DFT results

We ran r²SCAN-D4//ωB97X-D3(BJ) on the gas-phase dissociative electron attachment e⁻ + Ta(NtBu)(NEt2)2 → Ta(NtBu)(NEt2)⁻ + NEt2 (remark: not checked against measurements) and found that its 0 K thermochemical threshold energy is 3.28 eV. We ran ωB97X-D3(BJ) on the reactant complex of the gas-phase reaction Hf(CH3O)(MeCp)2(CH3) + Si(OH)(NH2)3 → Hf(OSi(NH2)3)(CH3O)(MeCp)(CH3) + MeCpH (singlet; second reactant: a molecular model of a silanol on nitride; surface modeled: silicon nitride; MeCpH: 1-methylcyclopentadiene) and found that its entropy with respect to the infinitely separated reactants (298 K, 1 bar) is -188.3 J/(mol K) and its Hirshfeld group charge Q of the atoms originating from the first reactant is 0.08 e. We ran r²SCAN ΔSCF on r²SCAN+rVV10 geometries on a C atom (bonded to 3 H and Al, and to Mg of the surface) of intact adsorbed AlMe3 on bare MgO(100) (coverage 0.71 per nm²) (remark: not checked against measurements) and found that its ΔBE(C 1s) vs. C bonded to 3 H and Al in AlMe3(g) is -1.69 eV, its initial-state component of the C 1s chemical shift with respect to C with one Al and 3 H neighbours in trimethylaluminium vapour is -0.63 eV and its final-state (screening) part of the C 1s shift (relative to C bonded to 3 H and Al in gaseous AlMe3) is -1.06 eV. When W_C in 3C-SiC (charge state +4, W relaxed off-center, resembling an interstitial–vacancy pair, free-carrier scattering neglected) is calculated with r²SCAN + T-matrix and Boltzmann transport (remark: this method missed its lab check on dopants that give free carriers; the defect's scattering is probably a little low; may not be converged in the phonon mesh), the κL at 300 K with 1 × 10¹⁷ defects/cm³ is 498 W m⁻¹ K⁻¹, the κL at 300 K with 1 × 10¹⁸ defects/cm³ is 451 W m⁻¹ K⁻¹, the phonon contribution to the thermal conductivity at 300 K with 1 × 10¹⁹ defects per cm³ is 289 W m⁻¹ K⁻¹ and the lattice heat conductivity for 1 × 10²⁰ defects per cubic centimetre at 300 K is 104 W m⁻¹ K⁻¹. When N on Ge's site in diamond-cubic Ge (Fd-3m) (net spin 1 μB at charge 0 and 0 μB at charge -1, in a metastable form at charge 0) is calculated with HISS (remark: such values missed their lab check), the Eem^vert (e⁻ capture, initial q = 0) is 0.17 eV, the E_opt (vertical), electron photoionization to the conduction band from charge -1 is 0.89 eV, the Eem^vert (h⁺ capture, initial q = -1) is 0.18 eV and the E_abs for hole photoemission to the valence band from q = 0 (vertical) is 0.90 eV. When CaHgSn (P63mc, hexagonal) (r²SCAN geometry) is calculated with LAK, the average Fermi velocity is 5.01 ×10⁵ m/s. We ran a collision-limit estimate on CCSD(T)//PBE0-D3(BJ) with Lindemann falloff on the gas-phase reaction CH3CH2C(O)CHCHCCH → CHCCHCHCO + C2H5 (remark: not checked against measurements) and found that its decadic logarithm of the maximum rate coefficient in s⁻¹ at 300 °C in 100 Pa of N2 is -9.1. When an In atom (bonded to 6 O; 3.77 Å from the defect) at an O vacancy holding two H (charge +2; as one H on metal and a hydroxyl; the missing O was bonded to 2 In, 1 Ga and 1 Zn; nearest metals Zn at 1.9 Å, In at 2.2 Å, Ga at 2.4 Å, In at 2.6 Å and Zn at 3.2 Å) in amorphous In-Ga-Zn-O (In:Ga:Zn = 2:1:2) is calculated with LAK on r²SCAN geometries (remark: such values missed their lab check, which had only other elements; a learned potential made the glass; the sign means little, as η is near 1), the ¹¹⁵In NQCC (C_Q) is -279 MHz.